Simulation summary

When the Y-Mg-Rh compound Y5MgRh6 (space group Immm) is calculated with r²SCAN, the interband ε2 (0.5 eV) is 97, the interband ε2 (0.75 eV) is 52, the interband ε2 (1 eV) is 35, the interband ε2 (1.25 eV) is 23, the interband ε2 (1.5 eV) is 16 and the interband ε2 (2 eV) is 11.
When the Ru-Bi compound RuBi4 (space group P4/nbm) is calculated with r2SCAN+rVV10, the interband ε2 (3 eV) is 25 and the interband ε2 (5 eV) is 9.2.
When Sn4BiSb3 (tin bismuth antimonide) (space group Pm-3m) is calculated with r2SCAN+rVV10, the interband ε2 (3 eV) is 4.3 and the interband ε2 (5 eV) is 1.8.
When the Zr-Rh-Ga compound ZrRhGa4 (space group Cmcm) is calculated with r²SCAN, the interband ε2 (3 eV) is 22 and the interband ε2 (5 eV) is 10.